monoclinic Ti4MoWC4 (Pm); HSE06 hybrid DFT; formation energy per atom: -0.77 eV atom⁻¹
orthorhombic Ca2Mg2AsSe2Cl (Imm2); DFT-LDA (remark: doubtful: it includes the strain energy of another functional's geometry); formation energy per atom: -1.53 eV atom⁻¹
orthorhombic Ti2C (Pbcn); WC (remark: doubtful: it includes the strain energy of another functional's geometry); formation energy per atom: -0.67 eV atom⁻¹
tetragonal HfCuGeSi (P4/nmm); optB88-vdW; formation energy per atom: -0.38 eV atom⁻¹
hexagonal ScHfC2 (P6_3/mmc); HSE06 hybrid DFT; formation energy per atom: -0.61 eV atom⁻¹
monoclinic Ga4Sn (C2/m); HSE06 hybrid DFT (remark: doubtful: it includes the strain energy of another functional's geometry); formation energy per atom: 0.10 eV atom⁻¹
tetragonal Zr2Ta2Pt (I4/mmm); rev-vdW-DF2 (remark: doubtful: it includes the strain energy of another functional's geometry); formation energy per atom: -0.43 eV atom⁻¹
HfSnPtSe3S3 (P1); vdW-DF-cx (remark: doubtful: it includes the strain energy of another functional's geometry); formation energy per atom: -0.73 eV atom⁻¹
NbTiZnIn (P4mm); TPSS; formation energy per atom: -0.13 eV atom⁻¹
tetragonal Hf3CuZn2 (P4/mmm); HSE06 hybrid DFT; formation energy per atom: -0.13 eV atom⁻¹
tetragonal TiSb2 (P4/nmm); TPSS; formation energy per atom: -0.29 eV atom⁻¹
Al6NP5 (P3m1); HSE06 hybrid DFT; formation energy per atom: -0.67 eV atom⁻¹
tetragonal LaAuZn2Ga (I-4m2); DFT (PBEsol); formation energy per atom: -0.49 eV atom⁻¹
ScPdCoGa (F-43m); SevenNet-0 (machine-learned potential) (remark: not the ground state); formation energy per atom: -0.62 eV atom⁻¹
Ni2AgAu (P2/m); DFT (PBEsol); formation energy per atom: 0.21 eV atom⁻¹
monoclinic Mg4TaPN6 (Cm); RPA@r2SCAN; formation energy per atom: -1.07 eV atom⁻¹
rhombohedral In3Al2N2P3 (R3m); MACE-MPA-0 (machine-learned potential); formation energy per atom: -0.25 eV atom⁻¹
In3GaN3Sb (Cm); rVV10 (remark: doubtful: it includes the strain energy of another functional's geometry); formation energy per atom: 0.22 eV atom⁻¹
PtCu2Al (P2/m); r2SCAN meta-GGA; formation energy per atom: -0.44 eV atom⁻¹
rhombohedral MgY4Zn2Al (R-3m); r2SCAN meta-GGA; formation energy per atom: -0.33 eV atom⁻¹
monoclinic Fe4CoNiB4 (C2/m); DFT (PBEsol); formation energy per atom: -0.29 eV atom⁻¹
orthorhombic Ba2NiCu (Amm2); HSE06 hybrid DFT (remark: doubtful: it includes the strain energy of another functional's geometry); formation energy per atom: 0.07 eV atom⁻¹
tetragonal ordered AlP0.8As0.2 (I-4m2); DFT (PBEsol); formation energy per atom: -0.54 eV atom⁻¹
Ga2Al5As5Sb2 (R3m); r2SCAN meta-GGA; formation energy per atom: -0.48 eV atom⁻¹
orthorhombic Li3VS2Se2 (Cmm2); DFT-LDA (remark: doubtful: it includes the strain energy of another functional's geometry); formation energy per atom: -1.02 eV atom⁻¹
tetragonal Zr4Ru (I4/m); PET-MAD-S 1.6 (machine-learned potential); formation energy per atom: -0.26 eV atom⁻¹
orthorhombic VMoN2 (Amm2); PET-OMat-S (machine-learned potential); formation energy per atom: -0.86 eV atom⁻¹
rhombohedral ordered GeS0.8Se0.2 (R-3m); vdW-DF-cx; formation energy per atom: -0.38 eV atom⁻¹
tetragonal InPtPd2 (P4/mmm); PET-OMAD-S (machine-learned potential); formation energy per atom: -0.43 eV atom⁻¹
cubic Ru2CuAl (Fm-3m); DFT (PBEsol); formation energy per atom: -0.06 eV atom⁻¹
La2LuSnN (P4/mmm); TM (remark: doubtful: the cell isn't fully relaxed); formation energy per atom: -1.06 eV atom⁻¹
cubic TiRhNiAl (F-43m); HSE06 hybrid DFT (remark: doubtful: it includes the strain energy of another functional's geometry); formation energy per atom: -0.89 eV atom⁻¹